First-principles data

When RbSnPO4 in No. 11 is calculated with r²SCAN shifted to the HSE06 gap, the refractive index in the long-wavelength limit is 1.68, the electronic part of the relative permittivity (εel) is 2.82, the real part of the complex refractive index at 589 nm is 1.71, the static electronic birefringence is 0.041, the birefringence value (Δn) at λ = 589 nm is 0.054 and the constringence is 28.